* gas-phase reaction SiCl3OCH(CH2N(CH3)2)(CH3) → SiCl3OCH(CH2NCH3)(CH3) + CH3: ωB97M-V//PBE0-D3(BJ) (remark: not checked against measurements) reaction enthalpy at 298 K 322.6 kJ mol⁻¹
* alpha-SnO (space group P4/nmm), vanadium substituting for tin, chemical potentials referenced to the elemental phases: rev-vdW-DF2 with HSE06 band edges (remark: an unsure finite-size correction; not checked against measurements) ΔHf (EF = E_VBM + Eg/2) 0.04 eV, ground-state defect charge for EF − EV = Eg/2 1 e
* gas-phase dissociative electron attachment e⁻ + phenol → Ph + OH⁻: B2GP-PLYP-D3(BJ)//ωB97X-D3(BJ) (remark: not checked against measurements) thermochemical threshold Eth(0 K) 2.97 eV
* a-In–Ga–Zn–O with cation ratio In:Ga:Zn = 1:1:2, O atom (bonded to 2 In and 1 Ga at 1.88 to 2.16 Å), quenched, defect-free, sample ID 3: HSE06 on r2SCAN geometries (remark: such values missed their lab check; a learned potential made the glass) ¹⁷O quadrupole coupling C_Q (eQV_zz/h) 3.47 MHz
* O-site vacancy near the SiO₂ (nitrided)/SiC (4H, polar faces) interface, 0.4 Å into the amorphous SiO2 from interface 1, the Si face, (0001), of 4H-SiC against nitrided SiO2, total charge 0, reaction: Si-Si + H2 → Si-H + H-Si: HISS (remark: one path at one site in one model; may include a change elsewhere in the stack; not checked against measurements) energy barrier from the initial state to the transition state 1.98 eV, reverse energy barrier 2.45 eV, energy of reaction (final minus initial state) -0.47 eV
* gas-phase dissociative ionization e⁻ + RhCp(CO)(N2) → RhCp(CO) + N2⁺ + 2 e⁻: r2SCAN-D4//ωB97X-D3(BJ) (remark: not checked against measurements; a ground state's spin is unsure) thermochemical threshold Eth(0 K) 16.88 eV
* one Ag atom on a freestanding ML h-BN membrane with a tetra-vacancy (N site and its three nearest-neighbour sites empty): HSE06+rVV10 on r2SCAN+rVV10 geometries (remark: not checked against measurements; leaving the opening costs more) penetration barrier through the sheet from the landing site 0.05 eV
* gaseous W(CO)4(NCMe), name: (acetonitrile)tetracarbonyltungsten: ωB97X-D3(BJ) E_ZPE 2.196 eV
* W(110) with adsorbed BH₃: detailed balance with unit sticking on r2SCAN+rVV10//rev-vdW-DF2 (remark: the same calculation in rev-vdW-DF2 missed its lab check on binding energies) common logarithm of the desorption rate coefficient k_des in s⁻¹ at 200 °C -19.7, common logarithm of the desorption rate coefficient k_des in s⁻¹ at 300 °C -13.3, common logarithm of the desorption rate coefficient k_des in s⁻¹ at 400 °C -8.8
* threefold-coordinated Ga with a dangling bond, bonded to two As and one O, near the interface of Al₂O₃ on the cation-terminated In₀.₅Ga₀.₅As(001) surface, 0.5 Å into the In0.5Ga0.5As from interface 2, the lower cation-terminated (001) face of In0.5Ga0.5As against Al2O3, total charge 0, reaction: Ga• + HCl → Ga-Cl + H: RPBE + transition-state theory with a kT/h prefactor (remark: one path at one site in one model; the dangling bond's spin starts on another atom; the released atom ends up bonded, not free; the products have a lower arrangement; not checked against measurements) zero-point-corrected log10 of the reverse reaction rate in s⁻¹ at 125 °C 2.2, zero-point-corrected log10 of the reverse reaction rate in s⁻¹ at 400 °C 6.8
* non-crystalline InGaZnO₄, In atom (bonded to 6 O; to 5 O without the defect; 2.73 Å from the defect) at interstitial H (charge -1; as a hydroxyl; nearest metals Zn at 2.6 Å, Zn at 2.7 Å, In at 2.7 Å, Ga at 3.1 Å and Ga at 3.3 Å): LAK on r2SCAN geometries (remark: such values missed their lab check, which had only other elements; a learned potential made the glass; metals trap two of the electrons, and in HSE06 such forms are almost never as stable as charge +1; includes a lasting rearrangement of the glass) ¹¹⁵In quadrupole coupling C_Q (eQV_zz/h) 136 MHz
* wurtzite Al0.67Sc0.33N with La on 16.7% of the cation sites, (0001) film at +3% biaxial strain, one quasi-random Al24Sc16La8N48 cell: r2SCAN+rVV10 volume per cation site 26.68 Å³, c/a ratio 1.414, average internal parameter u 0.4163, average biaxial film stress σf (compressive negative) 5.6 GPa
* wurtzite AlN (space group P6₃mc), nitrogen–hydrogen complex (Nᵢ–Hᵢ), charge -1, spin 1/2, about Cs symmetry, nucleus: Al with 5 N at 1.93 to 2.00 Å, 1.93 Å from the atom with the most spin: r2SCAN on HSE06 geometries (remark: this charge is never the stable one; the isotropic part lacks core polarization) isotropic component of the aluminum-27 hyperfine interaction -3.57 MHz, axial part b of the aluminum-27 hyperfine interaction (A∥ = A_iso + 2b) 5.11 MHz
* ZnEt2 adsorbed on amorphous HfO2 with 6.7 OH per nm², molecularly adsorbed at 0.84 per nm²: RPA@PBEsol//r2SCAN+rVV10 (remark: not checked against measurements; one small patch, and a learned potential made the glass) ΔE_ads (negative means binding) -0.70 eV
* free-standing ZrO₂ slab (parent phase: polar orthorhombic Pca21, orientation: (011), cation layers: 8), polarization along c, HF adsorbed on both sides, 1 per side per 38 Å² surface cell: LDA on r2SCAN+rVV10 geometries (remark: not checked against measurements; includes the effect of the field from its faces' net charge; it may have no barrier to the lower form; only metastable) surface excess energy per unit area relative to the parent crystal and gaseous HF at 0 K, averaged over both sides 0.705 J/m2, energy with respect to the bulk monoclinic (P21/c) phase and isolated HF at 0 K 248.1 meV per cation
* gas-phase dissociative ionization e⁻ + CF2=CFCH=CH2 → C2F3 + C2H3⁺ + 2 e⁻, parent molecule: 1,1,2-trifluoro-1,3-butadiene: CCSD(T)//ωB97X-D3(BJ) thermochemical threshold Eth(0 K) 13.95 eV
* glassy Si₂N₂O, reaction Si-O + HF → Si-F + H-O of one molecule with one Si-O bond, site selected for a low-energy activated complex, Si–O distance 1.63 Å, first shell of 3 O and 1 N for the attacked Si and 2 Si for the leaving O, Si–O–Si = 120°: r2SCAN+rVV10 (remark: not checked against measurements; a learned potential made the glass) insertion energy of the intact molecule from the gas phase to a site beside the bond in the empty glass -0.61 eV
* perovskite polymorph of SrZrO₃, epitaxial (111) film, -2% in-plane biaxial strain, P21/c symmetry, axes apc ≤ bpc ≤ cpc: r2SCAN+rVV10 (remark: this method missed its lab check; r2SCAN+rVV10 missed a lab check of how strain shifts anatase's soft mode) ω_soft (E ∥ a) 124 cm-1, wavenumber of the soft transverse optical phonon polarised along b 203 cm-1, soft-mode frequency along the c axis 203 cm-1, soft-mode fraction of the ionic dielectric constant along a 0.14, soft-mode fraction of the ionic dielectric tensor component ε_ion,bb 0.18, fraction of the c-axis ionic permittivity due to the soft mode 0.18
* a-In–Ga–Zn–O with cation ratio In:Ga:Zn = 2:1:2, O atom (bonded to 1 In and 3 Zn; 3.74 Å from the defect) at interstitial H (charge -1; as a hydroxyl; nearest metals Zn at 2.4 Å, Zn at 2.4 Å, Zn at 2.6 Å, In at 2.9 Å and In at 3.0 Å): HSE06 on r2SCAN geometries (remark: such values missed their lab check; a learned potential made the glass; it may ionize in a larger cell; metals trap two of the electrons, and in HSE06 such forms are almost never as stable as charge +1; includes a lasting rearrangement of the glass) ¹⁷O quadrupole coupling C_Q (eQV_zz/h) -2.39 MHz
* a-Si₃N₄ with 4.3 NH₂/nm² and 4.3 NH/nm², tetrakis(dimethylamido)hafnium adsorbed on a full inhibitor layer of butyltrihydroxysilane (bound by Si(nBu)(OH)3 + NH2* → SiC4H11O3* + NH3; 3.4 per nm²), less one molecule per cell,, 1.16 nm² of surface per supercell: transition-state theory on ωB97M-V//r2SCAN+rVV10 (remark: not checked against measurements; one patch of a glass that a learned potential made; the reference layer relaxed to a lower form; the slab has a lower form; with estimated vibrations) activation energy of non-dissociative desorption at 250 °C (Arrhenius) 1.25 eV, log10[k_des,mol (s⁻¹)] at 150 °C 4.2, log10[k_des,mol (s⁻¹)] at 250 °C 7.0, log10[k_des,mol (s⁻¹)] at 350 °C 9.0
* amorphous In-Ga oxide (In:Ga = 1:2), Ga atom (bonded to 4 O; 3.71 Å from the defect) at interstitial H (charge -1; as H on metal; nearest metals In at 1.8 Å, Ga at 1.9 Å, Ga at 3.2 Å, In at 3.3 Å and Ga at 3.7 Å): r2SCAN (remark: such values missed their lab check; a learned potential made the glass; usually not the lowest form at this charge) ⁷¹Ga quadrupolar coupling constant C_Q 20.7 MHz, quadrupolar asymmetry parameter ηQ 0.86
* (111) face of TiN with a full O adlayer, one-third H-capped, occupying the positions of the missing next N layer, C atom (bonded to 3 H and C; one of 3 alike) of intact adsorbed GaEt3, adsorption density 1.08 nm⁻²: r2SCAN ΔSCF on r2SCAN+rVV10 geometries (remark: not checked against measurements; an idealized termination) initial-state part of the C 1s shift (relative to C bonded to 3 H and C in gaseous GaEt3, after adding the adsorbate-free surface's work function) -0.59 eV
* the reaction SiF2N(CH3)2* → N(CH3)2* + SiF2* on Si-terminated NiSi2(111): rev-vdW-DF2 (remark: not checked against measurements) energy of reaction with all species adsorbed separately 0.36 eV
* magnesium- and zirconium-codoped wurtzite Al₀.₇₅Sc₀.₂₅N, with 8.33% and 8.33% of cation sites occupied, respectively, σ = 0, monodomain, single SQS configuration, Al₂₈Sc₁₂Zr₄Mg₄N₄₈: HSE06 (remark: the same calculation in r2SCAN+rVV10 missed its lab check) piezoelectric tensor component d33 30.0 pm/V, piezoelectric tensor component d31 -10.7 pm/V, piezoelectric tensor component d15 -2.4 pm/V, d33,f with in-plane substrate clamping, along c 14.88 pm/V
* magnesium- and niobium-codoped wurtzite GaN, with 4.17% and 2.08% of cation sites occupied, respectively, zero external stress, random alloy modelled by one Ga₄₅Mg₂NbN₄₈ SQS: HSE06 (remark: not checked against measurements) low-frequency dielectric constant for E ⊥ c, clamped cell 9.55, static dielectric constant along c at fixed strain 10.78
* a-In–Ga–Zn–O with cation ratio In:Ga:Zn = 1:4:1, O atom (bonded to 2 In and 1 Ga; to 2 In and 2 Ga without the defect; 2.75 Å from the defect) at interstitial H (charge -1; as H on metal; nearest metals Ga at 1.6 Å, Ga at 2.9 Å, Ga at 3.1 Å, In at 3.2 Å and In at 3.2 Å): LAK on r2SCAN geometries (remark: such values missed their lab check; a learned potential made the glass; usually not the lowest form at this charge; includes a lasting rearrangement of the glass) ¹⁷O quadrupole coupling C_Q (eQV_zz/h) 5.37 MHz
* the gas-phase ion-pair formation e⁻ + RhHCl → RhCl⁺ + H⁻ + e⁻: PBE0-D3(BJ)//ωB97X-D3(BJ) (remark: not checked against measurements) thermochemical threshold Eth(0 K) 10.78 eV
* rutile TiO₂ supercell (8 formula units) containing 1 oxygen vacancy and 1 Mg substituting for Ti, most stable configuration found, (110)-oriented film pseudomorphic on SnO₂, P1 symmetry: HSE06 on r2SCAN+rVV10 geometries (remark: not checked against measurements; for one orientation of the dopants) calculated electronic band gap 4.0 eV
* tetragonal perovskite PbTiO₃, zinc interstitial (Znᵢ): r2SCAN net atomic charge of Zn from Bader analysis, defect charge state +2 1.19 e
* a-In–Ga–Zn–O with cation ratio In:Ga:Zn = 10:1:1, In atom (bonded to 5 O and 1 H; to 6 O without the defect; 2.14 Å from the defect) at an O vacancy holding one H (charge -1; as H on metal; the missing O was bonded to 4 In; nearest metals In at 2.2 Å, In at 2.2 Å, In at 2.2 Å, In at 2.3 Å and In at 3.6 Å): r2SCAN (remark: not checked against measurements; a learned potential made the glass; it may ionize in a larger cell; metals trap two of the electrons, and in HSE06 such forms are almost never as stable as charge +1; without the cell's charged background, about 0.2 eV higher per unit of positive charge; with the core hole its sign may differ) initial-state In 1s core-level binding energy shift relative to the In average in the defect-free film 0.19 eV, In 1s BE shift (initial state only, same atom, defective minus pristine) 0.25 eV
* reaction Ru(CH2CHCH2)2(cod)* → Ru(CH2CHCH2)(CH2CHCH)(cod)* + H* on Ru(0001), cod: 1,5-cyclooctadiene: harmonic transition-state theory on optB88-vdW//rev-vdW-DF2 (remark: the same calculation in rev-vdW-DF2 missed its lab check on barriers; it probably has a faster way to split) base-10 logarithm of the forward reaction rate constant in s⁻¹ at 200 °C 11.3, base-10 logarithm of the forward reaction rate constant in s⁻¹ at 300 °C 11.6, base-10 logarithm of the forward reaction rate constant in s⁻¹ at 400 °C 11.8, log10 of the reverse rate coefficient in s⁻¹ per surface site at 300 °C, for unit coverages of the reacting species -10.0, log10 of the reactive sticking probability at 300 °C 0.0
* aqueous oxidation of the Si-Si bond of SiH-Si under the dimer of a nine-atom cage cut from Si(100) and capped with H (a cluster model of silicon) by peracetic acid, single-step oxidation in 1 M etchant, 3 extra water molecules treated explicitly: PBE0-D3(BJ)/SMD//B3LYP-D4 (remark: this method missed its lab check) activation free energy at 25 °C (largest rise from the reactants or any earlier minimum) 100.0 kJ mol⁻¹, log10 of the reaction rate per bond in 1/s from the Eyring equation at 25 °C with 1 M etchant -4.7